DFT results

compound, symmetry, case, method, result
rock-salt lanthanum monoselenide, "Fm-3m, #225", (001)-plane biaxial strain: +0.5%, r2SCAN meta-GGA, basal-plane resistivity scaling figure of merit (ρ0λ) 12.01 10⁻¹⁶ Ω m²; out-of-plane (c-axis) ρλ product 11.56 10⁻¹⁶ Ω m²
α-titanium, -, at 1.5 GPa, optB88-vdW, basal-plane resistivity scaling figure of merit (ρ0λ) 12.46 10⁻¹⁶ Ω m²; out-of-plane (c-axis) ρλ product 9.840 10⁻¹⁶ Ω m²
tetragonal Hf2Pd, "I4/mmm, #139", -, r2SCAN meta-GGA, basal-plane resistivity scaling figure of merit (ρ0λ) 12.06 10⁻¹⁶ Ω m²; out-of-plane (c-axis) ρλ product 12.23 10⁻¹⁶ Ω m²
TiNbC, R3m, -, r2SCAN meta-GGA, basal-plane resistivity scaling figure of merit (ρ0λ) 11.73 10⁻¹⁶ Ω m²; out-of-plane (c-axis) ρλ product 8.242 10⁻¹⁶ Ω m²
B2 ruthenium aluminide, -, "(001)-plane biaxial strain: +2.4%, cell clamped out of plane", GGA-PBEsol, basal-plane resistivity scaling figure of merit (ρ0λ) 5.774 10⁻¹⁶ Ω m²; out-of-plane (c-axis) ρλ product 5.526 10⁻¹⁶ Ω m²; ⟨σ∥⟩ (tension positive) 10.49 GPa
hcp hafnium, -, (0001)-plane biaxial strain: -1%, GGA-PBEsol, basal-plane resistivity scaling figure of merit (ρ0λ) 15.56 10⁻¹⁶ Ω m²; out-of-plane (c-axis) ρλ product 11.09 10⁻¹⁶ Ω m²; strain energy 3.011 meV/atom; ⟨σ∥⟩ (tension positive) -2.202 GPa
tetragonal diplatinum silicide, "I4/mmm, #139", at 6 GPa, GGA-PBEsol, basal-plane resistivity scaling figure of merit (ρ0λ) 17.23 10⁻¹⁶ Ω m²; out-of-plane (c-axis) ρλ product 6.105 10⁻¹⁶ Ω m²
titanium mononitride, -, "+3.6% [001] uniaxial strain, lateral dimensions fixed", GGA-PBE, basal-plane resistivity scaling figure of merit (ρ0λ) 6.056 10⁻¹⁶ Ω m²; out-of-plane (c-axis) ρλ product 6.321 10⁻¹⁶ Ω m²; strain energy 19.89 meV/atom; uniaxial tensile stress (negative in compression) 16.99 GPa
tetragonal WCSi, "I4mm, #107", -, r2SCAN meta-GGA, basal-plane resistivity scaling figure of merit (ρ0λ) 6.458 10⁻¹⁶ Ω m²; out-of-plane (c-axis) ρλ product 11.13 10⁻¹⁶ Ω m²
rock-salt niobium monocarbide, -, (111)-plane biaxial strain: +0.8%, r2SCAN meta-GGA, basal-plane resistivity scaling figure of merit (ρ0λ) 7.271 10⁻¹⁶ Ω m²; out-of-plane (c-axis) ρλ product 7.070 10⁻¹⁶ Ω m²; strain energy 2.683 meV/atom; ⟨σ∥⟩ (tension positive) 4.717 GPa
trigonal Ta2VMoC2, "P3m1, #156", -, GGA-PBEsol, "basal-plane resistivity scaling figure of merit (ρ0λ) 13.54 10⁻¹⁶ Ω m²; out-of-plane (c-axis) ρλ product 13.56 10⁻¹⁶ Ω m²; Poisson's ratio (Hill) 0.282; speed of sound (longitudinal, polycrystalline) 6.122 km s⁻¹; vt (polycrystal) 3.371 km s⁻¹; Debye temperature derived from elastic moduli 481.3 K"
beta-tin, -, (001)-plane biaxial strain: +1%, GGA-PBEsol, basal-plane resistivity scaling figure of merit (ρ0λ) 7.670 10⁻¹⁶ Ω m²; out-of-plane (c-axis) ρλ product 9.377 10⁻¹⁶ Ω m²; strain energy 1.968 meV/atom; ⟨σ∥⟩ (tension positive) 1.119 GPa
trigonal Hf2NbCN2, "P3m1, #156", -, GGA-PBEsol, "basal-plane resistivity scaling figure of merit (ρ0λ) 8.050 10⁻¹⁶ Ω m²; out-of-plane (c-axis) ρλ product 11.94 10⁻¹⁶ Ω m²; Poisson's ratio (Hill) 0.233; speed of sound (longitudinal, polycrystalline) 6.644 km s⁻¹; vt (polycrystal) 3.919 km s⁻¹; Debye temperature derived from elastic moduli 575.1 K"
hexagonal close-packed elemental silver, -, -, WC, basal-plane resistivity scaling figure of merit (ρ0λ) 8.086 10⁻¹⁶ Ω m²; out-of-plane (c-axis) ρλ product 8.764 10⁻¹⁶ Ω m²
trigonal RhCu, "P3m1, #156", -, r2SCAN meta-GGA, basal-plane resistivity scaling figure of merit (ρ0λ) 6.675 10⁻¹⁶ Ω m²; out-of-plane (c-axis) ρλ product 9.208 10⁻¹⁶ Ω m²
L12 PtCu3, -, (111)-plane biaxial strain: +1.5%, GGA-PBEsol, basal-plane resistivity scaling figure of merit (ρ0λ) 9.816 10⁻¹⁶ Ω m²; out-of-plane (c-axis) ρλ product 7.900 10⁻¹⁶ Ω m²; strain energy 5.243 meV/atom; ⟨σ∥⟩ (tension positive) 4.539 GPa